Within r2SCAN meta-GGA, Mg₂ScAlO₅ in R3m is found to have a cell volume per atom of 11.0 Å3/atom.
Within B3LYP-D3(BJ) energies with OrbMol vibrations in transition-state theory and a hole-coating simulation, (methylamino)trimethylsilane at 200 °C is found to have a log10(coated area/total area) for the slower surface of -9.10.
Within r2SCAN meta-GGA, Br|Si1Ge3Si1|Cl at +1.5% strain with 15×10¹² electrons per cm² is found to have a Stark shift of the band gap of -41 meV, an applied gate bias of 1.15 V and a t_CET of 1.61 nm.
Al2O3: the α-Al2O3(0001) surface with 1 F, 1 O and 1 H added, structure 3c0745 was studied in PBEsol, where its energy change from the start equals -1.18 eV.